Q: What does r2SCAN-D4//ωB97X-D3(BJ) give for the gas-phase reaction C6H5NH2 + cyclo[OSiH2OSiH2] → C6H5NHSiH2OSiH2OH (second reactant: a molecular model of a siloxane ring of two Si; surface modeled: silica) (remark: not checked against measurements)?
A: The 298 K activation enthalpy for the singlet channel measured from the separated-reactant asymptote is 39.1 kJ mol⁻¹.

Task: estimate the r2SCAN-D4//ωB97X-D3(BJ) result for the gas-phase ligand exchange SiH(N(CH3)2)3 + AlH3 → SiH2(N(CH3)2)2 + AlH2(N(CH3)2) (remark: not checked against measurements; the saddle lies below the separated products).
Answer: 298 K activation enthalpy for the singlet channel measured from the separated-reactant asymptote -66.1 kJ mol⁻¹

Task: estimate the CCSD(T)//PBE0-D3(BJ) result for the gas-phase reaction Zn(OEt)2 + H2S → Zn(OEt)(SH) + EtOH (remark: not checked against measurements; the reactants first form a complex; the barrier from the reactants' complex may be much higher).
Answer: apparent enthalpy barrier of the single step at 298 K, relative to infinitely separated reactants -18.4 kJ mol⁻¹

Task: estimate the ωB97M(2)//PBE0-D3(BJ) result for the gas-phase reaction Ti(CH3CH(CH3)O)4 → Ti(CH3CH(CH2)O)(CH3CH(CH3)O)2 + CH3CH(CH3)OH (remark: the same calculation in ωB97M-V missed its lab check on main-group barriers; the saddle lies below the separated products).
Answer: one-step enthalpy of activation, 298 K 199.0 kJ mol⁻¹

Q: What does r2SCAN-D4//ωB97X-D3(BJ) give for the gas-phase reaction SiCl(CH3)3 + C6H5OH → Si(CH3)3(OC6H5) + HCl (second reactant: a molecular model of a phenolic hydroxyl; surface modeled: an oxidised carbon mask, or a resist) (remark: not checked against measurements)?
A: The 298 K activation enthalpy for the singlet channel measured from the separated-reactant asymptote is 106.9 kJ mol⁻¹.

Task: estimate the PBE0-D3(BJ) result for the gas-phase reaction Sn(NEtMe)4 → SnH(NEtMe)3 + MeN=CHMe (remark: not checked against measurements).
Answer: Δ‡H at 298 K (one step) 209.4 kJ mol⁻¹ and one-step activation entropy at 298 K and 1 bar -7 J/(mol K)

Task: estimate the r2SCAN-D4//ωB97X-D3(BJ) result for vapor-phase H2 addition to MoO2Cl2 producing Mo(OH)2Cl2 (remark: not checked against measurements).
Answer: 298 K activation enthalpy for the singlet channel measured from the separated-reactant asymptote 194.5 kJ mol⁻¹

Task: estimate the ωB97M(2)//PBE0-D3(BJ) result for the gas-phase reaction ZnH(SiH3) → Zn + SiH4 (remark: not checked against measurements).
Answer: Δ‡H at 298 K (one step) 277.9 kJ mol⁻¹

Task: estimate the PW6B95-D3(BJ)//ωB97X-D3(BJ) result for gas-phase silyl group transfer between InCl3 and SiH4 producing In(SiH3)Cl2 and HCl (remark: not checked against measurements).
Answer: 298 K activation enthalpy for the singlet channel measured from the separated-reactant asymptote 131.0 kJ mol⁻¹

Task: estimate the PW6B95-D3(BJ)//ωB97X-D3(BJ) result for the gas-phase reaction Al(CH3)3 + SiF(OSiH3)3 → Al(CH3)2F + Si(CH3)(OSiH3)3 (second reactant: a molecular model of a fluoride; surface modeled: silica) (remark: not checked against measurements).
Answer: 298 K activation enthalpy for the singlet channel measured from the separated-reactant asymptote 34.8 kJ mol⁻¹

Q: What does CCSD(T)//PBE0-D3(BJ) give for the gas-phase reaction Sn(NHMe)4 → SnH(NHMe)3 + HN=CH2 (remark: not checked against measurements)?
A: The Δ‡H at 298 K (one step) is 234.0 kJ mol⁻¹.

Task: estimate the r2SCAN-D4//ωB97X-D3(BJ) result for the reaction of AlF3 with HCOOH to form Al(HCOO)F2 and HF in the gas phase (remark: the same calculation in ωB97M-V missed its lab check on activation energies; the saddle lies below the separated products).
Answer: 298 K activation enthalpy for the singlet channel measured from the separated-reactant asymptote -53.5 kJ mol⁻¹

Q: What does PBE0-D3(BJ)//ωB97M-V give for the gas-phase reaction Ta(NEt)Et3 → Ta(NEt)HEt2 + C2H4 (remark: not checked against measurements; the saddle lies below the separated products)?
A: The Δ‡H at 298 K (one step) is 121.6 kJ mol⁻¹.

Task: estimate the ωB97M(2)//PBE0-D3(BJ) result for the gas-phase reaction YI3 + H2O → YI2(OH) + HI (remark: not checked against measurements; the saddle lies below the separated products; the reactants first form a complex; the barrier from the reactants' complex may be much higher).
Answer: apparent enthalpy barrier of the single step at 298 K, relative to infinitely separated reactants -20.8 kJ mol⁻¹

Task: estimate the PBE0-D3(BJ)//ωB97X-D3(BJ) result for the gas-phase reaction WF6 + Si(OSiH3)3 → WF5 + SiF(OSiH3)3 (second reactant: a molecular model of an E′ centre, which is a threefold Si with an unpaired electron; surface modeled: silica) (remark: not checked against measurements; strong spin-orbit coupling is left out).
Answer: activation enthalpy at 298 K relative to the separated reactants on the doublet surface -15.3 kJ mol⁻¹

Task: estimate the ωB97M-V//PBE0-D3(BJ) result for the gas-phase reaction AlH2(NEt2) → AlH2(NHEt) + C2H4 (remark: not checked against measurements).
Answer: Δ‡H at 298 K (one step) 309.6 kJ mol⁻¹, ΔG‡ (298 K, 1 bar), one step 308 kJ mol⁻¹, ΔG‡ (500 K, 1 bar), one step 307 kJ mol⁻¹ and ΔG‡ (700 K, 1 bar), one step 305 kJ mol⁻¹